Crystal; Symmetry; System; Functional; Remark; Static permittivity; measured
SiGeO4; Cc; -0.8% biaxial strain in the (001) plane; r²SCAN; -; 4; -
Na₂HOCl; P2₁/m, monoclinic; -; r2SCAN+D3(BJ); -; 6; -
Ba₃SrSn₂S₈; C2, monoclinic; -; r²SCAN; -; 10; -
vacancy-ordered double perovskite Cs₂HfBr₆; Fm3̄m, cubic; -; PBEsol+D3(BJ)-ATM; -; 7; -
Mg₅S₄Te; I4̄, tetragonal; -; r²SCAN; -; 7; -
CaAsPN4; Cc; -; PBEsol; -; 13; -
InAl₄Sb₄P; Cm, monoclinic; -; r²SCAN; doubtful; 12; -
MgZn4S3Te2; Imm2; +1% uniaxial strain along [100]; PBEsol; doubtful; 10; -
BaPbTe2; R-3m; -; PBEsol; -; 26; -
rock-salt SrO; -; -; PBEsol; -; 19; static permittivity = 13
Ba₂ZrTiN₄; I4̄, tetragonal; -; r²SCAN; -; 20; -
SiO₂; I4̄, tetragonal; -; r²SCAN; -; 4; SiO2 (phase not stated): static permittivity = 3.9